Simulation summary

When the (111) face of Br$_6$Cs$_2$W [Fm-3m, no. 225] (18.3-Å-thick slab) is calculated with r²SCAN, the γ$_{surf}$ is 0.1 J/m².
We ran PBEsol on W2Mo2Ru10AgIr [Imm2] and found that its incompressibility is 320 GPa.
When a (101)-oriented surface of Ba$_{2}$Sr$_{4}$Bi$_{3}$O$_{2}$ [I4/mmm] (9.9 Å film) is calculated with HSEsol, the work function Φ is 3.0 eV.
When gold-site gallium in Sc$_{2}$AuAg$_{3}$ [P4mm] (1 in 4) is calculated with LDA (remark: doubtful: it includes the strain energy of another functional's geometry), the substitution energy E$_{sub}$ is 0.6 eV.
We ran PBEsol on the neutral carbon interstitial in NiHfP$_{2}$ [P4/nmm] (32-atom cell) (remark: doubtful: the average over energy may be far from the value at the Fermi level itself, and can even change the other way) and found that its mean density of states in a window of roughly ±0.4 eV centred on E$_{F}$ is 0.403 states/eV per atom.
We ran TASK on a sheet of PH4I [P4/nmm] (1 layer) and found that its EA is 1.2 eV.
When NaTlS$_{2}$ [C2/m] is calculated with r2SCAN-L, the cell volume per atom is 22 Å^3/atom.
When the (11-20) surface of AgBr3 [R-3m] (6.3 Å film) is calculated with HSE06, the VBM depth below vacuum is 7.1 eV.